formula	symmetry	theory	result	experiment
thortveitite-type Sc2Si2O7	-	DFT (r2SCAN)	density 3.39 g/cm³; energy above competing phases -31 meV/atom; cohesive energy 6.81 eV/atom	density 3.3 g/cm³ (thortveitite)
Mn2 O16 Ta4 Zn3	P1	DFT (r2SCAN)	density 7.44 g/cm³; energy above competing phases 56 meV/atom; cohesive energy 6.04 eV/atom	-
Y4Se5S	C2/m	r2SCAN+rVV10	density 4.68 g/cm³; energy above competing phases 93 meV/atom; cohesive energy 5.54 eV/atom	-
Al1 Fe14 Ti1	Cmmm	DFT (r2SCAN)	density 7.40 g/cm³; energy above competing phases 16 meV/atom; cohesive energy 4.68 eV/atom; states at Fermi level 0.53 per eV per atom	-
Bi1 Ni1 O4	I4_1md	r2SCAN+U	density 7.82 g/cm³; energy above competing phases 97 meV/atom	-
Al2 Fe3 Nb1	C2/m	DFT (r2SCAN)	density 6.59 g/cm³; energy above competing phases 81 meV/atom; cohesive energy 4.79 eV/atom; states at Fermi level 0.62 per eV per atom	-
Nb7 O21 Sr6	R-3	DFT (r2SCAN)	density 5.54 g/cm³; energy above competing phases 4 meV/atom; cohesive energy 6.52 eV/atom; states at Fermi level 0.22 per eV per atom	-
Cu1 Mg1 Zn1	Imma	DFT (r2SCAN)	density 5.71 g/cm³; energy above competing phases -19 meV/atom; cohesive energy 2.57 eV/atom; states at Fermi level 0.23 per eV per atom	-